| Crystal | Symmetry | System | Functional | Remark | Substitution energy [eV] |
|---|---|---|---|---|---|
| hexagonal SeZn | - | Re-for-Zn substitution, 1 in 24 | vdW-DF-cx | doubtful: it includes the strain energy of another functional's geometry | 5.21 |
| AuCu4In | F-43m | Ge-for-In substitution, 1 in 4 | AM05 | doubtful: it includes the strain energy of another functional's geometry | 0.63 |